Crystal & Space group & Functional & Calculated excess of the least direct gap over the band gap by DD-RSH-CAM [eV] \\
\hline
BeGa2O4 & Fd-3m & DD-RSH-CAM with spin-orbit coupling & 0.02 \\